formula  symmetry  theory  result
RbK2BiBr6  R3, #146  r2SCAN shifted to the HSE06 gap + spin-orbit coupling  n_⊥c (λ = 589 nm) 1.95; index of refraction for c-polarized light (589 nm) 1.94
Rb6HgSe4  P63mc  r2SCAN+rVV10 shifted to the HSE06 gap  n_⊥c (λ = 589 nm) 2.25; index of refraction for c-polarized light (589 nm) 2.27
CsRbGeTeS2  C2/m, #12  r2SCAN+rVV10 shifted to the HSE06 gap  real part of the refractive index for E ∥ b at 589 nm 1.99; refractive index (589 nm, 16° from c) 2.13; index of refraction at 23° to the a-axis for a wavelength of 589 nm 2.28
Fr2RaU2O7  I4/mmm  r2SCAN+U shifted to the HSE06 gap  n_⊥c (λ = 589 nm) 1.99; index of refraction for c-polarized light (589 nm) 2.04
Sr2Mn2OSe2F2  I4/mmm  r2SCAN shifted to the HSE06 gap  n_⊥c (λ = 589 nm) 2.25; index of refraction for c-polarized light (589 nm) 2.13
MgB2S4O16  C2/c, #15  r2SCAN shifted to the HSE06 gap  index of refraction for c-polarized light (589 nm) 1.57; refractive index at 589 nm normal to the bc plane 1.58; real part of the refractive index for E ∥ b at 589 nm 1.59
Cs4Na2BiAs  P-6m2, #187  r2SCAN shifted to the HSE06 gap + spin-orbit coupling  n_⊥c (λ = 589 nm) 2.60; index of refraction for c-polarized light (589 nm) 2.49
PrHoS3  Cmcm, #63  r2SCAN shifted to the HSE06 gap  n_a(589 nm) 2.80; real part of the refractive index for E ∥ b at 589 nm 2.71; index of refraction for c-polarized light (589 nm) 2.68
C12H10Ho2O16  P-1, #2  r2SCAN+rVV10 shifted to the HSE06 gap  index of refraction at 37° to the a-axis for a wavelength of 589 nm 1.64; refractive index (589 nm, 20° from c) 1.79; n (λ = 589 nm, E at 43° to b) 1.85
SrLaAgSe3  Cmcm  r2SCAN+rVV10 shifted to the HSE06 gap  n_a(589 nm) 2.79; real part of the refractive index for E ∥ b at 589 nm 2.76; index of refraction for c-polarized light (589 nm) 2.75
Ag2GaCrF8  Cmmm, #65  r2SCAN+U shifted to the HSE06 gap  n_a(589 nm) 1.64; real part of the refractive index for E ∥ b at 589 nm 1.55; index of refraction for c-polarized light (589 nm) 1.61
Pb6LaO7Cl  C2/m  r2SCAN+rVV10 shifted to the HSE06 gap  index of refraction at 45° to the a-axis for a wavelength of 589 nm 2.39; refractive index (589 nm, 16° from c) 2.40; real part of the refractive index for E ∥ b at 589 nm 2.46
Pu(NO2)3  R3m, #160  r2SCAN shifted to the HSE06 gap  n_⊥c (λ = 589 nm) 1.90; index of refraction for c-polarized light (589 nm) 1.79
PbMgO3  R3c  r2SCAN shifted to the HSE06 gap  n_⊥c (λ = 589 nm) 2.52; index of refraction for c-polarized light (589 nm) 2.37
NaLiNb2O4  P-3m1, #164  r2SCAN shifted to the HSE06 gap  n_⊥c (λ = 589 nm) 3.48; index of refraction for c-polarized light (589 nm) 2.12
C8H8N2O4S2  P-1  r2SCAN+rVV10 shifted to the HSE06 gap  index of refraction at 26° to the a-axis for a wavelength of 589 nm 1.63; n (λ = 589 nm, E at 36° to b) 1.80; refractive index (589 nm, 33° from c) 1.86